Calculated properties

Al(OH)₂(H₂O)–AsH₂ + H2O (aqueous Al–As cleavage, AlAs cluster model), 3 further explicit waters, in pure water, hydrolysis / ωB97M-V/SMD//B3LYP-D4 (remark: this method missed its lab check; includes the metal's uptake of water; the metal may hold too few waters) / reactant complex (RC) electronic energy relative to infinitely separated reactants: -63.8 kJ mol⁻¹ / electronic energy of the first transition state relative to the separated reactants (Al-As breaks): -26.1 kJ/mol / electronic energy of the intermediate relative to the separated reactants (with the bond broken and no new group other than water on the metal): -53.4 kJ/mol / ΔE_elec of the H-transfer transition state TS2 vs. separated reactants: -47.3 kJ mol⁻¹ / ΔE_elec of the product complex vs. separated reactants: -117.2 kJ mol⁻¹
H₃PO₄-induced splitting of Al(OH)₂(H₂O)-OAl(OH)₂(H₂O) (Al₂O₃ model cluster) at its Al–O bond under aqueous conditions, 3 further explicit waters, etchant at 1 mol/L, a path on which the metal first binds the new group / ωB97M-V/SMD//B3LYP-D4 (remark: this method missed its lab check; includes the metal's uptake of water; the metal may hold too few waters; forms with a further bridge, which can be much lower, were left out) / reactant complex (RC) electronic energy relative to infinitely separated reactants: -141.0 kJ mol⁻¹ / electronic energy of TS1 (Al–O bond formation) relative to the isolated reactants: -126.1 kJ mol⁻¹ / ΔE(TS2, Al–O cleavage) relative to separated reactants: -103.5 kJ mol⁻¹ / ΔE_elec of the product complex vs. separated reactants: -150.1 kJ mol⁻¹